Simulation summary

Formula	Symmetry	Functional	Cell volume per atom [Å³/atom]
intermetallic YCo2Al3	Cmcm	r²SCAN	16